Computed values

Formula	Method	Result
Li (111)/CuS (0001) junction, lattice match 2	r²SCAN+rVV10	shortest distance across 2.26 Å
Pnma IrSi(010) on Cmc21 Al4CO4(010)	r²SCAN+rVV10	shortest distance across 1.63 Å; interface dipole 0.116 eV
NbGe₂ (0001)/rhombohedral Al₂O₃ (0001) junction	r²SCAN+rVV10	shortest distance across 2.47 Å; interface dipole -0.105 eV
Pd (111)/Al₅C₃N (0001) junction, lattice match 2	r²SCAN+rVV10	shortest distance across 2.36 Å; interface dipole 1.57 eV
MoC (101̄1)/Bi₂Te₃ (0001) junction	r²SCAN+rVV10	shortest distance across 2.69 Å; interface dipole -0.390 eV
Ta (110)/CaSc₂O₄ (001) junction	r²SCAN+rVV10	shortest distance across 1.98 Å; interface dipole 2.38 eV
Ti₂AlN (0001)/GdNbO₄ (110) junction	r²SCAN+rVV10	shortest distance across 1.94 Å; interface dipole 3.53 eV
Ti₂O₃ (112̄0)/Ni₃Se₂ (112̄0) junction	r²SCAN+rVV10	shortest distance across 1.84 Å; contact potential -0.645 eV
P63/mmc Ta3AlC2(0001) on F-43m GaP(110)	r²SCAN+rVV10	shortest distance across 2.48 Å; interface dipole 0.695 eV
Ti₃AlN (100)/Rb₂PtS₂ (001) junction	r²SCAN+rVV10	shortest distance across 3.04 Å; interface dipole 1.95 eV
Cu (110)/GdTaO₄ (001) junction, lattice match 3	r²SCAN+rVV10	shortest distance across 1.96 Å; interface dipole 0.561 eV
Fd-3m ZrW2(110) on I-42d CuAlS2(110)	r²SCAN+rVV10	shortest distance across 2.38 Å; interface dipole -0.414 eV
IrO₂ (110)/Ge (100) junction	r²SCAN+rVV10	shortest distance across 1.81 Å; interface dipole 1.60 eV
LuPd (100)/SiO₂ (100) (I4̄2d) junction, lattice match 4	r²SCAN+rVV10	shortest distance across 2.14 Å
tetragonal YSi₂ (001)/Cu₂CdGeSe₄ (001) junction	r²SCAN+rVV10	shortest distance across 2.35 Å; interface dipole 0.105 eV
Ir (100)/BaZrN₂ (001) junction	r²SCAN+rVV10	shortest distance across 1.89 Å; interface dipole 4.24 eV
Ti (101̄0)/CaCO₃ (101̄4) junction, lattice match 3	r²SCAN+rVV10	shortest distance across 2.05 Å; interface dipole 1.54 eV
Im-3m Ta(111) on R-3m GaGeTe(0001)	r²SCAN+rVV10	shortest distance across 2.75 Å; interface dipole -0.652 eV
IrSb₃ (110)/Mg₂Si (110) junction	r²SCAN+rVV10	shortest distance across 2.36 Å
P6/mmm ThIr5(10-10) on I4/m Ga2Te5(121)	r²SCAN+rVV10	shortest distance across 2.48 Å; interface dipole -1.23 eV
Ag (110)/ZnGeAs₂ (110) junction	r²SCAN+rVV10	shortest distance across 2.58 Å; interface dipole -0.598 eV
ErSb (100)/Ge (110) junction, lattice match 2	r²SCAN+rVV10	shortest distance across 2.70 Å; interface dipole -0.438 eV
Au (100)/Bi₂OS₂ (001) junction	r²SCAN+rVV10	shortest distance across 2.59 Å; interface dipole 1.02 eV
α-W (100)/B₄C (010) junction	r²SCAN+rVV10	shortest distance across 2.12 Å